Computed values

With r²SCAN+U, we obtain for Mg9Fe3Al8Si12O48 (P1) an energy of formation of -3.1 eV/atom.
Calculations on RbKNp2Cl8 (P-1) with r²SCAN+rVV10 yield an energy of formation of -2.4 eV/atom.
Calculations on Ca6O5F (C2/m) with r²SCAN yield an energy of formation of -3.1 eV/atom.
With r²SCAN, we obtain for La7Fe2Zn (#127) an energy of formation of 0.1 eV/atom.
With r²SCAN, we obtain for Pd4Cu4Au3 (#71) an energy of formation of -0.1 eV/atom.
With r²SCAN, we obtain for TaMnIr2 (#123) an energy of formation of -0.6 eV/atom.
With r²SCAN+rVV10, we obtain for RaGa2Po4 (#97) an energy of formation of -0.7 eV/atom.
With r²SCAN, we obtain for LiBa2Al(CN2)4 (P212121) an energy of formation of -0.8 eV/atom.
With r²SCAN+U+rVV10, we obtain for Hg3VO2F6 (#12) an energy of formation of -1.9 eV/atom.
Calculations on Ca2ScZn3 (#65) with r²SCAN yield an energy of formation of -0.3 eV/atom.
With r²SCAN, we obtain for Sc2VRu5B2 (#127) an energy of formation of -0.6 eV/atom.
With r²SCAN, we obtain for PbAlO(BO3) (Pbcn) an energy of formation of -2.5 eV/atom.
Calculations on HfTa2AlC2 (#194) with r²SCAN yield an energy of formation of -0.8 eV/atom.
With r²SCAN, we obtain for Sr2ZrNbO6 (#123) an energy of formation of -3.3 eV/atom.
Calculations on VFeCu (Cmcm) with r²SCAN yield an energy of formation of 0.1 eV/atom.
With r²SCAN+rVV10, we obtain for Hg3GeSe2F6 (#164) an energy of formation of -1.7 eV/atom.